Relaxed structures from a DFT study of P on C's site at the C core of the basal 90° Shockley partial in SiC (P63mc)

They can include metastable forms and reference structures, such as a clean host or a free molecule. Learned potentials proposed many of the starting structures, and made any amorphous part.

The defect in the dipole's cell (C447PSi448, charge -1), relaxed in r2SCAN:
896
Lattice="19.5527 -20.1928 -1.5565 17.7566 20.1928 1.5522 0 0 12.3107" pbc="T T T"
Si 8.986 -2.381 -0.151
C 8.899 -5.509 -0.053
C 17.572 -17.965 -0.024
Si 19.364 -17.341 -0.023
C 19.451 -15.447 -0.02
Si 15.937 -14.796 -0.018
Si 21.24 -14.82 -0.021
C 15.97 -12.907 -0.015
C 21.282 -12.917 -0.018
Si 14.206 -12.278 -0.013
Si 19.511 -12.286 -0.016
Si 24.853 -12.307 -0.021
C 14.207 -10.407 -0.011
C 19.521 -10.394 -0.013
C 24.866 -10.394 -0.015
Si 12.432 -9.796 -0.012
Si 17.744 -9.765 -0.01
Si 23.085 -9.753 -0.013
Si 28.434 -9.762 -0.015
C 12.419 -7.927 -0.015
C 17.724 -7.874 -0.007
C 23.078 -7.842 -0.009
C 28.443 -7.831 -0.009
Si 8.89 -7.354 -0.029
Si 14.176 -7.286 -0.007
Si 19.492 -7.24 -0.007
Si 24.86 -7.197 -0.008
Si 30.236 -7.208 -0.018
C 14.14 -5.413 -0.002
C 19.441 -5.351 -0.003
C 24.832 -5.285 -0.002
C 30.262 -5.29 -0.023
Si 10.656 -4.89 -0.007
Si 5.41 -4.817 -0.032
Si 15.881 -4.749 0
Si 21.205 -4.705 -0.006
Si 32.082 -4.691 -0.016
Si 26.62 -4.618 0.031
C 10.668 -3.064 0.007
C 5.478 -2.936 -0.04
C 15.787 -2.86 0.007
C 21.092 -2.81 -0.007
C 32.162 -2.785 -0.023
Si 14 -2.255 0.013
Si 3.771 -2.234 -0.021
Si 19.271 -2.197 0
Si 24.643 -2.116 0.013
Si 30.374 -2.11 -0.033
C 13.807 -0.37 0.029
C 19.063 -0.313 0.004
C 35.997 -0.304 -0.018
Si 17.247 0.309 0.021
C 26.565 -2.684 0.091
Si 12.001 0.218 0.083
Si 27.168 0.537 0.37
Si 9.354 0.156 1.283
C 8.137 -3.04 1.421
Si 25.078 0.535 1.405
C 8.947 2.084 1.447
C 20.223 -17.976 1.519
Si 22.033 -17.357 1.521
C 22.114 -15.46 1.519
C 16.803 -15.432 1.519
Si 18.581 -14.807 1.518
Si 23.916 -14.841 1.517
C 13.326 -12.886 1.526
C 18.622 -12.911 1.521
C 23.95 -12.93 1.52
Si 16.856 -12.281 1.523
Si 22.177 -12.29 1.521
C 11.551 -10.416 1.529
C 16.861 -10.399 1.527
C 22.191 -10.39 1.525
C 27.54 -10.407 1.523
Si 9.775 -9.811 1.527
Si 15.086 -9.778 1.529
Si 20.409 -9.759 1.527
Si 25.762 -9.752 1.524
C 9.77 -7.95 1.517
C 15.067 -7.897 1.531
C 20.394 -7.86 1.531
C 25.764 -7.83 1.529
Si 11.538 -7.336 1.529
Si 16.827 -7.257 1.533
Si 22.169 -7.224 1.53
Si 27.551 -7.188 1.534
C 11.526 -5.486 1.533
C 6.273 -5.447 1.513
C 16.779 -5.373 1.538
C 22.122 -5.329 1.534
C 27.558 -5.268 1.546
Si 8.065 -4.88 1.482
Si 13.252 -4.792 1.537
Si 18.53 -4.726 1.536
Si 23.894 -4.675 1.535
Si 29.386 -4.657 1.53
C 2.892 -2.861 1.528
C 13.193 -2.908 1.549
C 18.42 -2.834 1.54
C 23.779 -2.781 1.537
C 29.454 -2.76 1.53
Si 6.411 -2.439 1.487
Si 11.421 -2.317 1.547
Si 16.615 -2.218 1.55
Si 21.941 -2.174 1.536
Si 33.116 -2.175 1.52
C 1.326 -0.313 1.537
P 6.916 -0.325 1.472
C 21.696 -0.292 1.534
C 33.354 -0.282 1.493
Si 3.131 0.31 1.536
Si 19.896 0.328 1.546
Si 35.154 0.336 1.513
Si 29.923 0.393 1.52
C 3.338 2.2 1.531
C 19.725 2.22 1.547
Si 10.736 2.732 1.536
Si 5.163 2.812 1.525
Si 21.467 2.865 1.543
Si 31.854 2.892 1.538
C 5.239 4.712 1.53
C 10.682 4.65 1.54
C 16.066 4.709 1.547
C 21.396 4.75 1.547
C 31.919 4.777 1.538
Si 7.054 5.304 1.515
Si 12.462 5.305 1.546
Si 17.835 5.353 1.546
Si 28.424 5.456 1.546
C 7.075 7.231 1.531
C 12.442 7.222 1.544
C 17.798 7.25 1.545
C 23.119 7.282 1.548
C 28.425 7.319 1.543
Si 10.653 7.849 1.541
Si 16.011 7.867 1.545
Si 21.342 7.888 1.545
Si 26.651 7.914 1.549
C 10.658 9.771 1.543
C 16.008 9.763 1.544
C 21.33 9.766 1.542
C 26.645 9.773 1.541
Si 14.23 10.399 1.544
Si 19.559 10.397 1.542
Si 24.87 10.384 1.541
C 24.87 12.25 1.535
C 14.253 12.307 1.544
C 19.574 12.287 1.54
Si 16.042 12.929 1.543
Si 21.35 12.9 1.538
C 16.097 14.824 1.543
C 21.389 14.78 1.535
Si 17.894 15.451 1.541
C 18.002 17.348 1.542
Si 16.253 17.994 1.541
Si 27.661 -2.094 1.606
C 11.21 -0.438 1.58
C 16.399 -0.333 1.567
Si 14.567 0.276 1.596
C 14.38 2.172 1.562
C 30.08 2.286 1.555
C 24.909 2.386 1.552
Si 16.148 2.816 1.554
Si 26.66 2.99 1.601
C 26.663 4.845 1.573
Si 23.146 5.404 1.552
C 28.154 -0.241 1.736
C 8.825 -0.591 2.848
C 8.901 -5.496 3.042
Si 8.92 -2.366 2.989
Si 24.684 -2.119 3.045
C 30.816 -0.251 3.01
C 24.411 -0.237 3.002
Si 32.558 0.36 3.044
Si 7.951 2.715 3.002
C 7.954 4.645 3.04
C 17.567 -17.963 3.054
Si 19.359 -17.337 3.055
C 19.447 -15.444 3.057
Si 15.946 -14.782 3.06
Si 21.236 -14.817 3.055
C 15.976 -12.898 3.063
C 21.279 -12.914 3.059
Si 14.208 -12.279 3.067
Si 19.509 -12.285 3.061
Si 24.854 -12.306 3.057
C 14.209 -10.409 3.068
C 19.52 -10.393 3.066
C 24.867 -10.393 3.063
Si 12.435 -9.8 3.068
Si 17.742 -9.766 3.067
Si 23.085 -9.752 3.064
Si 28.434 -9.761 3.065
C 12.424 -7.936 3.067
C 17.722 -7.875 3.071
C 23.078 -7.842 3.068
C 28.443 -7.83 3.074
Si 8.893 -7.346 3.056
Si 14.177 -7.287 3.07
Si 19.49 -7.24 3.071
Si 24.861 -7.198 3.068
Si 30.236 -7.207 3.074
C 14.141 -5.413 3.075
C 19.439 -5.352 3.075
C 24.834 -5.288 3.07
C 30.264 -5.29 3.081
Si 10.655 -4.861 3.066
Si 5.427 -4.809 3.063
Si 15.879 -4.747 3.078
Si 21.202 -4.707 3.073
Si 32.089 -4.699 3.07
Si 26.623 -4.621 3.075
C 10.653 -3.01 3.083
C 5.522 -2.924 3.061
C 15.781 -2.857 3.088
C 21.084 -2.815 3.074
C 32.181 -2.804 3.072
C 26.573 -2.688 3.078
Si 13.986 -2.251 3.099
Si 3.809 -2.233 3.06
Si 19.267 -2.199 3.08
Si 30.412 -2.113 3.065
C 3.991 -0.333 3.077
C 19.05 -0.315 3.079
C 35.991 -0.301 3.064
Si 0.494 0.324 3.078
Si 17.247 0.308 3.094
Si 22.555 0.36 3.052
C 11.654 2.104 3.107
C 6.053 2.194 3.075
C 17.07 2.203 3.09
C 22.354 2.247 3.084
C 32.705 2.254 3.069
C 27.523 2.375 3.147
Si 13.442 2.766 3.102
Si 18.822 2.842 3.084
Si 24.069 2.929 3.102
Si 34.48 2.871 3.066
Si 29.274 2.997 3.09
C 13.373 4.673 3.088
C 18.74 4.73 3.084
C 24.03 4.8 3.102
C 29.298 4.848 3.08
Si 9.758 5.274 3.074
Si 15.152 5.328 3.087
Si 20.499 5.374 3.084
Si 25.781 5.444 3.107
Si 31.068 5.434 3.078
C 9.758 7.208 3.08
C 15.121 7.235 3.084
C 20.463 7.263 3.084
C 25.77 7.309 3.092
Si 7.978 7.862 3.072
Si 13.331 7.856 3.084
Si 18.683 7.878 3.083
Si 23.994 7.904 3.087
Si 29.31 7.916 3.082
C 13.332 9.765 3.083
C 18.674 9.766 3.082
C 23.985 9.769 3.081
Si 11.554 10.416 3.082
Si 16.9 10.399 3.082
Si 22.215 10.394 3.08
C 11.57 12.342 3.084
C 16.922 12.298 3.081
C 22.223 12.275 3.077
Si 13.368 12.949 3.082
Si 18.704 12.921 3.08
Si 24 12.875 3.073
C 18.758 14.811 3.079
C 13.413 14.85 3.081
Si 20.546 15.435 3.077
Si 15.223 15.466 3.081
C 15.326 17.365 3.079
Si 18.911 17.983 3.082
C 13.706 -0.373 3.156
Si 11.786 0.19 3.203
Si 5.78 0.324 3.198
Si 27.872 0.563 3.441
Si 8.46 0.194 4.397
C 8.093 -3.015 4.539
Si 29.966 0.539 4.467
C 8.807 2.088 4.546
C 20.219 -17.974 4.59
Si 22.027 -17.351 4.592
C 22.111 -15.454 4.592
C 16.799 -15.434 4.597
Si 18.578 -14.806 4.596
Si 23.912 -14.833 4.593
C 13.323 -12.893 4.605
C 18.62 -12.91 4.6
C 23.948 -12.924 4.595
Si 16.855 -12.281 4.603
Si 22.175 -12.287 4.597
C 11.553 -10.417 4.607
C 16.861 -10.398 4.607
C 22.19 -10.388 4.602
C 27.539 -10.407 4.601
Si 9.776 -9.814 4.604
Si 15.085 -9.776 4.607
Si 20.409 -9.757 4.604
Si 25.762 -9.75 4.602
C 9.773 -7.956 4.594
C 15.066 -7.895 4.611
C 20.395 -7.857 4.609
C 25.763 -7.826 4.607
Si 11.538 -7.336 4.603
Si 16.826 -7.256 4.611
Si 22.171 -7.22 4.608
Si 27.546 -7.178 4.613
C 6.271 -5.459 4.596
C 11.526 -5.482 4.606
C 16.778 -5.373 4.616
C 22.129 -5.323 4.61
C 27.536 -5.243 4.625
Si 8.042 -4.867 4.575
Si 13.258 -4.803 4.618
Si 18.53 -4.726 4.615
Si 23.906 -4.668 4.608
Si 29.34 -4.606 4.607
C 2.902 -2.857 4.601
C 13.204 -2.925 4.636
C 18.418 -2.834 4.619
C 23.813 -2.765 4.6
C 29.336 -2.632 4.601
Si 6.421 -2.275 4.595
Si 16.616 -2.218 4.626
Si 21.953 -2.172 4.605
Si 33.126 -2.175 4.601
C 1.358 -0.313 4.619
C 16.412 -0.333 4.634
C 21.696 -0.293 4.583
C 33.353 -0.283 4.598
Si 3.183 0.306 4.64
Si 19.893 0.328 4.607
Si 35.151 0.338 4.604
Si 25.118 0.386 4.601
C 3.361 2.2 4.619
C 14.398 2.175 4.636
C 19.72 2.22 4.621
C 24.956 2.284 4.634
C 30.137 2.389 4.617
Si 10.683 2.677 4.62
Si 5.195 2.814 4.628
Si 16.157 2.82 4.629
Si 21.461 2.865 4.62
Si 31.887 2.935 4.611
C 10.657 4.62 4.622
C 5.247 4.713 4.618
C 16.071 4.712 4.625
C 21.393 4.751 4.623
C 26.661 4.832 4.649
C 31.938 4.807 4.614
Si 7.064 5.299 4.596
Si 12.45 5.29 4.623
Si 17.838 5.355 4.623
Si 23.139 5.417 4.628
Si 28.424 5.445 4.63
C 7.079 7.228 4.608
C 12.436 7.214 4.622
C 17.799 7.251 4.622
C 23.115 7.29 4.625
C 28.426 7.312 4.623
Si 10.652 7.852 4.618
Si 16.013 7.868 4.622
Si 21.34 7.892 4.622
Si 26.652 7.912 4.628
C 10.658 9.773 4.62
C 16.008 9.764 4.62
C 21.33 9.769 4.619
C 26.646 9.77 4.619
Si 14.23 10.402 4.621
Si 19.56 10.399 4.62
Si 24.871 10.385 4.618
C 14.253 12.311 4.621
C 19.577 12.29 4.618
C 24.873 12.254 4.612
Si 16.043 12.93 4.62
Si 21.354 12.904 4.616
C 16.098 14.825 4.619
C 21.4 14.787 4.614
Si 17.895 15.453 4.618
C 18.003 17.351 4.62
Si 16.252 17.995 4.619
Si 11.432 -2.382 4.653
Si 27.38 -2.065 4.672
C 6.636 -0.378 4.688
Si 14.595 0.28 4.652
Si 26.666 2.972 4.675
C 26.893 -0.233 4.799
C 11.04 -0.556 4.897
C 9.505 -0.556 5.675
Si 8.993 -2.386 6.023
C 17.567 -17.964 6.127
Si 19.357 -17.337 6.127
C 19.446 -15.444 6.132
Si 15.936 -14.796 6.138
Si 21.234 -14.814 6.131
C 15.97 -12.907 6.141
C 21.279 -12.912 6.135
Si 14.206 -12.278 6.143
Si 19.509 -12.284 6.138
Si 24.851 -12.3 6.133
C 14.208 -10.407 6.145
C 19.52 -10.392 6.143
C 24.866 -10.39 6.14
Si 12.432 -9.797 6.147
Si 17.743 -9.764 6.145
Si 23.084 -9.751 6.142
Si 28.434 -9.761 6.141
C 12.42 -7.928 6.148
C 17.724 -7.873 6.149
C 23.078 -7.841 6.146
C 28.443 -7.83 6.146
Si 8.891 -7.358 6.129
Si 19.492 -7.239 6.148
Si 24.86 -7.196 6.147
Si 30.236 -7.207 6.138
C 8.9 -5.514 6.111
C 30.261 -5.289 6.132
Si 5.421 -4.802 6.128
Si 21.205 -4.705 6.149
Si 32.082 -4.691 6.139
C 5.506 -2.915 6.12
C 21.091 -2.81 6.148
C 32.16 -2.785 6.131
Si 3.803 -2.231 6.147
Si 30.373 -2.109 6.122
C 24.234 -0.262 6.105
C 36.002 -0.303 6.133
C 30.635 -0.218 6.073
Si 0.491 0.326 6.144
Si 22.49 0.351 6.132
Si 32.488 0.37 6.115
C 32.691 2.255 6.147
Si 7.958 2.724 6.112
Si 34.473 2.869 6.146
C 7.956 4.651 6.138
Si 14.176 -7.286 6.152
C 14.14 -5.412 6.16
C 19.441 -5.35 6.152
C 24.832 -5.284 6.153
Si 10.656 -4.897 6.153
Si 15.881 -4.749 6.158
Si 26.62 -4.618 6.186
C 10.67 -3.071 6.178
C 15.787 -2.86 6.169
C 26.565 -2.684 6.246
Si 14 -2.256 6.177
Si 19.271 -2.197 6.155
Si 24.643 -2.115 6.168
C 13.8 -0.369 6.203
C 4.054 -0.337 6.198
C 19.062 -0.313 6.158
Si 17.245 0.309 6.174
C 11.692 2.115 6.165
C 6.094 2.156 6.176
C 17.069 2.203 6.17
C 22.345 2.246 6.154
C 27.512 2.353 6.226
Si 13.464 2.787 6.167
Si 18.824 2.84 6.164
Si 24.064 2.934 6.156
Si 29.265 2.945 6.172
C 13.382 4.685 6.164
C 18.741 4.729 6.163
C 24.027 4.802 6.16
C 29.292 4.817 6.166
Si 9.759 5.281 6.154
Si 15.158 5.335 6.162
Si 20.499 5.373 6.162
Si 25.781 5.441 6.181
Si 31.062 5.423 6.156
C 9.758 7.212 6.157
C 15.124 7.239 6.161
C 20.464 7.262 6.161
C 25.769 7.307 6.168
Si 7.978 7.864 6.15
Si 13.333 7.856 6.159
Si 18.683 7.878 6.161
Si 23.994 7.903 6.164
Si 29.311 7.916 6.16
C 13.335 9.764 6.159
C 18.674 9.766 6.159
C 23.985 9.769 6.158
Si 11.556 10.412 6.16
Si 16.9 10.399 6.159
Si 22.214 10.393 6.158
C 11.576 12.331 6.162
C 16.922 12.298 6.158
C 22.223 12.273 6.154
Si 13.371 12.947 6.162
Si 18.705 12.922 6.157
Si 23.999 12.87 6.152
C 13.419 14.846 6.163
C 18.76 14.812 6.155
Si 20.549 15.438 6.153
Si 15.226 15.465 6.159
C 15.332 17.363 6.158
Si 18.92 17.983 6.158
Si 12.001 0.217 6.265
Si 5.947 0.254 6.261
Si 27.168 0.537 6.526
Si 9.433 0.199 7.434
Si 8.038 -4.88 7.628
C 8.078 -3.036 7.551
C 33.348 -0.282 7.643
Si 25.078 0.535 7.56
C 8.969 2.098 7.601
C 20.21 -17.974 7.664
Si 22.018 -17.348 7.662
C 22.107 -15.452 7.667
C 16.802 -15.433 7.675
Si 18.58 -14.806 7.673
Si 23.908 -14.829 7.661
C 13.326 -12.886 7.682
C 18.622 -12.91 7.677
C 23.947 -12.921 7.669
Si 16.856 -12.281 7.679
Si 22.174 -12.286 7.675
C 11.551 -10.417 7.686
C 16.861 -10.399 7.682
C 22.189 -10.387 7.68
C 27.54 -10.406 7.679
Si 9.775 -9.811 7.684
Si 15.086 -9.779 7.685
Si 20.408 -9.758 7.682
Si 25.761 -9.751 7.68
C 9.77 -7.949 7.676
C 15.069 -7.898 7.688
C 20.393 -7.859 7.686
C 25.764 -7.829 7.685
Si 11.536 -7.33 7.691
Si 16.828 -7.257 7.689
Si 22.169 -7.223 7.686
Si 27.551 -7.188 7.69
C 6.261 -5.456 7.669
C 11.519 -5.473 7.702
C 16.781 -5.373 7.695
C 22.122 -5.329 7.689
C 27.558 -5.267 7.701
Si 13.25 -4.79 7.698
Si 18.532 -4.725 7.692
Si 23.895 -4.675 7.69
Si 29.386 -4.657 7.686
C 2.887 -2.868 7.675
C 13.182 -2.901 7.716
C 18.422 -2.833 7.696
C 23.779 -2.781 7.692
C 29.454 -2.76 7.685
Si 6.383 -2.352 7.673
Si 11.409 -2.314 7.71
Si 16.619 -2.217 7.707
Si 21.942 -2.174 7.691
Si 33.114 -2.175 7.672
C 1.327 -0.313 7.68
C 16.405 -0.332 7.724
C 21.697 -0.292 7.689
Si 3.136 0.309 7.686
Si 19.897 0.328 7.7
Si 35.146 0.337 7.66
Si 29.922 0.393 7.675
C 3.338 2.204 7.684
C 14.386 2.177 7.72
C 19.726 2.221 7.702
C 30.079 2.286 7.71
C 24.909 2.386 7.708
Si 5.172 2.81 7.682
Si 10.754 2.752 7.692
Si 16.154 2.82 7.71
Si 21.468 2.865 7.698
Si 31.854 2.892 7.693
C 5.239 4.713 7.683
C 10.688 4.66 7.697
C 16.068 4.712 7.703
C 21.396 4.75 7.702
C 26.664 4.844 7.729
C 31.918 4.777 7.694
Si 7.052 5.312 7.669
Si 12.468 5.312 7.702
Si 17.837 5.355 7.701
Si 23.146 5.404 7.707
Si 28.425 5.455 7.702
C 7.074 7.236 7.685
C 12.443 7.226 7.7
C 17.799 7.251 7.7
C 23.119 7.282 7.703
C 28.426 7.318 7.698
Si 10.654 7.851 7.697
Si 16.012 7.868 7.7
Si 21.342 7.888 7.7
Si 26.651 7.913 7.705
C 10.658 9.772 7.699
C 16.008 9.764 7.699
C 21.331 9.766 7.697
C 26.645 9.772 7.698
Si 14.23 10.4 7.699
Si 19.56 10.398 7.697
Si 24.87 10.383 7.696
C 24.871 12.249 7.691
C 14.253 12.308 7.7
C 19.576 12.289 7.695
Si 16.043 12.929 7.698
Si 21.353 12.904 7.693
C 16.098 14.823 7.697
C 21.397 14.786 7.69
Si 17.895 15.451 7.694
C 18.005 17.347 7.693
Si 16.255 17.994 7.694
Si 27.661 -2.094 7.761
C 11.19 -0.424 7.804
Si 14.582 0.282 7.755
Si 26.66 2.99 7.757
C 6.755 -0.516 7.886
C 28.153 -0.241 7.892
C 8.277 -0.529 8.666
Si 8.81 -2.356 9.092
Si 7.934 2.717 9.141
C 17.566 -17.965 9.209
Si 19.357 -17.34 9.208
C 19.447 -15.446 9.212
Si 15.947 -14.783 9.216
Si 21.236 -14.817 9.21
C 15.977 -12.899 9.219
C 21.28 -12.914 9.214
Si 14.208 -12.28 9.222
Si 19.51 -12.285 9.217
Si 24.853 -12.307 9.211
C 14.209 -10.409 9.224
C 19.521 -10.394 9.221
C 24.867 -10.394 9.218
Si 12.434 -9.799 9.224
Si 17.743 -9.766 9.223
Si 23.085 -9.753 9.22
Si 28.433 -9.761 9.221
C 12.425 -7.934 9.223
C 17.724 -7.875 9.227
C 23.078 -7.842 9.224
C 28.443 -7.83 9.229
Si 8.888 -7.341 9.209
Si 14.178 -7.286 9.225
Si 19.491 -7.24 9.226
Si 24.861 -7.198 9.224
Si 30.236 -7.208 9.23
C 8.883 -5.483 9.191
C 14.143 -5.412 9.23
C 19.441 -5.352 9.23
C 24.834 -5.288 9.225
C 30.263 -5.29 9.237
Si 5.413 -4.814 9.214
Si 10.624 -4.834 9.22
Si 15.881 -4.747 9.234
Si 21.203 -4.707 9.228
Si 32.089 -4.699 9.225
Si 26.623 -4.621 9.231
C 5.491 -2.938 9.214
C 10.579 -2.945 9.234
C 15.783 -2.856 9.243
C 21.087 -2.815 9.229
C 32.181 -2.804 9.227
C 26.573 -2.688 9.233
Si 3.779 -2.243 9.213
Si 19.27 -2.199 9.235
Si 24.685 -2.119 9.201
Si 30.412 -2.113 9.221
C 3.942 -0.343 9.222
C 19.055 -0.315 9.233
C 30.815 -0.251 9.165
C 35.973 -0.302 9.207
C 24.412 -0.237 9.157
Si 0.466 0.326 9.211
Si 5.744 0.251 9.241
Si 17.256 0.311 9.249
Si 22.555 0.36 9.207
Si 32.558 0.359 9.199
C 6.048 2.147 9.2
C 17.074 2.204 9.245
C 22.354 2.247 9.239
C 32.705 2.253 9.224
Si 18.825 2.843 9.24
Si 34.479 2.87 9.221
Si 29.274 2.996 9.245
C 7.947 4.645 9.189
C 13.377 4.68 9.244
C 18.742 4.731 9.239
C 29.298 4.848 9.236
Si 9.754 5.275 9.229
Si 15.155 5.333 9.243
Si 20.5 5.374 9.24
Si 31.068 5.434 9.234
C 9.756 7.208 9.235
C 15.122 7.238 9.24
C 20.464 7.263 9.239
C 25.769 7.308 9.248
Si 7.976 7.864 9.228
Si 13.332 7.857 9.241
Si 18.683 7.878 9.238
Si 23.994 7.904 9.242
Si 29.31 7.915 9.238
C 13.332 9.766 9.239
C 18.674 9.766 9.236
C 23.985 9.769 9.236
Si 11.553 10.416 9.238
Si 16.9 10.398 9.237
Si 22.213 10.392 9.235
C 11.57 12.342 9.239
C 16.921 12.297 9.236
C 22.22 12.271 9.232
Si 13.368 12.949 9.237
Si 18.703 12.919 9.234
Si 23.995 12.87 9.228
C 13.412 14.85 9.235
C 18.756 14.808 9.232
Si 20.543 15.431 9.229
Si 15.222 15.466 9.234
C 15.324 17.364 9.23
Si 18.91 17.982 9.23
Si 13.992 -2.248 9.257
C 13.726 -0.367 9.313
C 11.665 2.118 9.265
C 27.524 2.375 9.303
Si 13.453 2.778 9.26
Si 24.069 2.929 9.258
C 24.029 4.8 9.257
Si 25.781 5.443 9.263
Si 11.843 0.213 9.385
Si 27.873 0.563 9.597
Si 8.308 0.204 10.495
Si 29.967 0.538 10.624
C 20.218 -17.977 10.746
Si 22.024 -17.354 10.743
C 22.112 -15.457 10.747
Si 23.913 -14.838 10.743
C 23.949 -12.928 10.75
C 9.771 -7.951 10.745
C 6.261 -5.465 10.748
C 11.517 -5.466 10.748
Si 8.024 -4.862 10.727
C 8.051 -3 10.681
C 1.295 -0.314 10.747
C 21.697 -0.293 10.739
Si 3.086 0.311 10.744
C 8.776 2.074 10.678
Si 5.167 2.829 10.737
C 5.235 4.722 10.748
Si 7.056 5.295 10.747
C 16.801 -15.435 10.754
Si 18.581 -14.809 10.753
C 13.322 -12.893 10.761
C 18.622 -12.912 10.756
Si 16.857 -12.282 10.759
Si 22.176 -12.29 10.753
C 11.551 -10.417 10.761
C 16.862 -10.399 10.762
C 22.191 -10.39 10.758
C 27.539 -10.409 10.756
Si 9.776 -9.811 10.757
Si 15.086 -9.777 10.762
Si 20.41 -9.758 10.76
Si 25.762 -9.752 10.758
C 15.068 -7.896 10.765
C 20.396 -7.858 10.764
C 25.762 -7.828 10.763
Si 11.535 -7.326 10.752
Si 16.828 -7.257 10.766
Si 22.172 -7.221 10.764
Si 27.546 -7.179 10.768
C 16.78 -5.373 10.771
C 22.129 -5.324 10.766
C 27.536 -5.244 10.78
Si 13.255 -4.8 10.769
Si 18.531 -4.726 10.77
Si 23.906 -4.668 10.763
Si 29.34 -4.606 10.762
C 2.878 -2.868 10.752
C 13.193 -2.923 10.78
C 18.422 -2.834 10.774
C 23.813 -2.765 10.756
C 29.337 -2.632 10.757
Si 11.423 -2.364 10.801
Si 6.365 -2.288 10.751
Si 16.622 -2.217 10.781
Si 21.953 -2.172 10.761
Si 33.126 -2.176 10.757
Si 27.38 -2.065 10.828
C 6.525 -0.392 10.769
C 16.424 -0.332 10.787
C 33.352 -0.284 10.754
Si 14.614 0.284 10.809
Si 19.895 0.328 10.763
Si 35.149 0.336 10.759
Si 25.118 0.386 10.756
C 3.332 2.205 10.751
C 14.402 2.179 10.791
C 19.721 2.22 10.777
C 24.956 2.284 10.789
C 30.138 2.388 10.773
Si 10.675 2.671 10.776
Si 16.161 2.823 10.785
Si 21.461 2.865 10.776
Si 31.888 2.935 10.767
Si 26.666 2.971 10.83
C 10.648 4.614 10.775
C 16.073 4.714 10.781
C 21.393 4.751 10.778
C 26.661 4.831 10.804
C 31.938 4.806 10.77
Si 12.447 5.289 10.78
Si 17.839 5.356 10.779
Si 23.139 5.417 10.784
Si 28.424 5.445 10.785
C 7.077 7.226 10.762
C 12.434 7.213 10.777
C 17.8 7.252 10.777
C 23.115 7.29 10.781
C 28.425 7.311 10.779
Si 10.65 7.849 10.775
Si 16.013 7.868 10.777
Si 21.34 7.891 10.778
Si 26.651 7.912 10.783
C 10.658 9.771 10.776
C 16.008 9.764 10.776
C 21.329 9.767 10.775
C 26.645 9.77 10.775
Si 14.23 10.402 10.776
Si 19.558 10.397 10.775
Si 24.871 10.384 10.773
C 14.252 12.31 10.776
C 19.573 12.287 10.773
C 24.871 12.252 10.767
Si 16.042 12.929 10.775
Si 21.35 12.9 10.771
C 16.095 14.823 10.773
C 21.39 14.779 10.768
Si 17.891 15.45 10.77
C 17.995 17.348 10.767
Si 16.246 17.994 10.769
C 11.036 -0.538 11.001
C 26.893 -0.234 10.954
C 9.485 -0.562 11.693
C 30.638 -0.218 12.23
Si 5.65 0.334 12.2
C 3.886 -0.335 12.277
C 24.234 -0.262 12.261
Si 0.483 0.323 12.301
Si 22.49 0.351 12.288
Si 32.491 0.37 12.273
C 11.686 2.115 12.314
C 6.023 2.204 12.273
C 17.07 2.202 12.327
C 22.345 2.246 12.31
C 32.694 2.255 12.304
Si 7.922 2.696 12.261
Si 13.458 2.786 12.321
Si 18.824 2.84 12.32
Si 24.064 2.934 12.311
Si 29.266 2.945 12.328
Si 34.476 2.867 12.304
C 7.944 4.636 12.289
C 13.38 4.684 12.318
C 18.741 4.729 12.318
C 24.027 4.802 12.315
C 29.292 4.817 12.322
Si 9.75 5.27 12.31
Si 15.156 5.334 12.317
Si 20.499 5.373 12.318
Si 25.781 5.441 12.336
Si 31.062 5.423 12.311
C 9.755 7.206 12.312
C 15.123 7.238 12.316
C 20.463 7.262 12.317
C 25.769 7.307 12.324
Si 7.976 7.861 12.305
Si 13.332 7.854 12.315
Si 18.683 7.878 12.317
Si 23.994 7.903 12.319
Si 29.31 7.916 12.315
C 13.334 9.763 12.314
C 18.673 9.765 12.315
C 23.985 9.769 12.313
Si 11.556 10.411 12.315
Si 16.899 10.398 12.315
Si 22.213 10.391 12.313
C 11.576 12.331 12.317
C 16.919 12.297 12.314
C 22.22 12.27 12.31
Si 13.37 12.946 12.317
Si 18.701 12.919 12.312
Si 23.996 12.866 12.306
C 13.418 14.846 12.318
C 18.752 14.808 12.31
Si 20.538 15.43 12.306
Si 15.226 15.465 12.314
C 15.332 17.363 12.314
Si 18.899 17.981 12.306
C 27.512 2.353 12.381
